Simulation summary

- H interstitial in 3:2:1 (In:Ga:Zn) amorphous In-Ga-Zn oxide, number of atoms: 174, sample index: 2: r²SCAN + transition-state theory (remark: a learned potential made the glass; the activation energy is too high, to judge by measurements) base-10 logarithm of the defect diffusivity in cm²/s at 100 °C, Fermi energy at the conduction band edge, with trapping at charge -1 -15.5
- an O vacancy in amorphous In-Zn oxide (In:Zn = 1:3), mean over samples: HSE06 (relaxed in HSE06) + transition-state theory with r²SCAN prefactors (remark: a learned potential made the glass; not checked against measurements) base-10 logarithm of the defect diffusivity in cm²/s at 100 °C, Fermi energy at the conduction band edge, with trapping at charge 0 -19.5, base-10 logarithm of the defect diffusivity in cm²/s at 200 °C, Fermi energy at the conduction band edge, with trapping at charge 0 -15.6, base-10 logarithm of the defect diffusivity in cm²/s at 300 °C, Fermi energy at the conduction band edge, with trapping at charge 0 -13.1, base-10 logarithm of the defect diffusivity in cm²/s at 400 °C, Fermi energy at the conduction band edge, with trapping at charge 0 -11.4
- H interstitial in 3:1:2 (In:Ga:Zn) amorphous In-Ga-Zn oxide, number of atoms: 168, sample index: 2: HISS + transition-state theory with r²SCAN prefactors (remark: a learned potential made the glass; the activation energy is too high, to judge by measurements) log10 diffusion coefficient (cm²/s) of the defect with charge +1 at T = 100 °C -19.9, log10 diffusion coefficient (cm²/s) of the defect with charge +1 at T = 200 °C -16.0, log10 diffusion coefficient (cm²/s) of the defect with charge +1 at T = 300 °C -13.4, log10 diffusion coefficient (cm²/s) of the defect with charge +1 at T = 400 °C -11.5
- H interstitial in 1:1:1 (In:Ga:Mg) amorphous In-Ga-Mg oxide, mean over samples: HSE06 + transition-state theory with r²SCAN prefactors (remark: a learned potential made the glass; the activation energy is too high, to judge by measurements on In-Ga-Zn oxides) base-10 logarithm of the defect diffusivity in cm²/s at 100 °C, Fermi energy at the conduction band edge, with trapping at charge -1 -20.0, base-10 logarithm of the defect diffusivity in cm²/s at 200 °C, Fermi energy at the conduction band edge, with trapping at charge -1 -16.0, base-10 logarithm of the defect diffusivity in cm²/s at 300 °C, Fermi energy at the conduction band edge, with trapping at charge -1 -13.3, base-10 logarithm of the defect diffusivity in cm²/s at 400 °C, Fermi energy at the conduction band edge, with trapping at charge -1 -11.5
- interstitial H in amorphous In-Si-O with an In/Si atomic ratio of 14/1, number of atoms: 152, sample index: 2: HSE06 + transition-state theory with r²SCAN prefactors (remark: a learned potential made the glass; the activation energy is too high, to judge by measurements on In-Ga-Zn oxides) log10 diffusion coefficient (cm²/s) of the defect with charge +1 at T = 100 °C -16.7, log10 diffusion coefficient (cm²/s) of the defect with charge +1 at T = 200 °C -13.6, log10 diffusion coefficient (cm²/s) of the defect with charge +1 at T = 300 °C -11.6, log10 diffusion coefficient (cm²/s) of the defect with charge +1 at T = 400 °C -10.1
- interstitial H in amorphous Ga2O3, 180-atom sample no. 7: HISS + transition-state theory with r²SCAN prefactors (remark: a learned potential made the glass; the activation energy is too high, to judge by measurements) base-10 logarithm of the defect diffusivity in cm²/s at 100 °C, Fermi energy at the conduction band edge, with trapping at charge -1 -32.1, base-10 logarithm of the defect diffusivity in cm²/s at 200 °C, Fermi energy at the conduction band edge, with trapping at charge -1 -25.5